According to r²SCAN, Se substituting for P in LaNiP in P63/mmc (1 in 12) has a substitution energy of -0.13 eV.
According to WC, Ta substituting for Ti in TiCr2 in Fd-3m (1 in 8) (remark: doubtful: it includes the strain energy of another functional's geometry) has a substitution energy of -0.18 eV.
At the MS0 level, Pt-site Al (Al_{Pt}) (next to 1 Au, 10 Pt and 1 Sn) in monoclinic Pt4AuSn intermetallic in P21/m (1/16 substitution) (remark: doubtful: it includes the strain energy of another functional's geometry) shows a substitution energy of -2.41 eV.
According to r²SCAN+rVV10, Bi substituting for Se (next to 3 In and 1 Mg) in MgMnIn4Se8 in R3m (1 in 16) (remark: not the ground state; doubtful: it includes the strain energy of another functional's geometry) has a substitution energy of 2.64 eV.